| crystal | method | remark | bond cleavage energy at 0 K [eV] |
|---|---|---|---|
| the gas-phase dissociation CuCl(PMe3) → CuCl + PMe3 | PBE0-D3(BJ)//ωB97X-D3(BJ) | not checked against measurements | 2.34 |
| the gas-phase dissociation TeO2Cl → TeOCl + O | PBE0-D3(BJ)//ωB97X-D3(BJ) | not checked against measurements | 2.31 |
| the gas-phase dissociation CoCp(CO)2 → Co(CO)2 + Cp | B2GP-PLYP-D3(BJ)//ωB97X-D3(BJ) | not checked against measurements; spin-contaminated | 3.83 |
| vapor-phase elimination of atomic O from SbO2 to give SbO | PBE0-D3(BJ)//ωB97X-D3(BJ) | not checked against measurements | 3.04 |
| vapor-phase elimination of atomic O from CoO2 to give CoO | r²SCAN-D4//ωB97X-D3(BJ) | not checked against measurements; a ground state's spin is unsure | 3.87 |
| gas-phase dissociation GaMe2(CH2Ph) → GaMe2 + CH2Ph | ωB97M-V//ωB97X-D3(BJ) | not checked against measurements | 2.74 |
| gas-phase dissociation SnCl3(OPh) → SnCl2(OPh) + Cl | r²SCAN-D4//ωB97X-D3(BJ) | not checked against measurements | 3.26 |
| vapor-phase elimination of atomic O from POCl2 to give PCl2 | ωB97M-V//ωB97X-D3(BJ) | not checked against measurements | 4.78 |